DFT results

[ωB97X-D3(BJ)] homogeneous gas reaction in which Co(CH2CHCH2)(CO)3 and SiH(CH3)3 swap ligands to yield CoH(CO)3 and Si(CH2CHCH2)(CH3)3: length of the reacting Co–C bond in the first reactant = 1.99 Å, MBO(Co–C) for the reacting bond in the first reactant = 1.93, atomic charge of Co in the first reactant from Hirshfeld population analysis = -0.02 e, length of the reacting Si–H bond in the second reactant = 1.49 Å, MBO(Si–H) for the reacting bond in the second reactant = 0.94, Hirshfeld (stockholder) charge of silicon in the second reactant = 0.36 e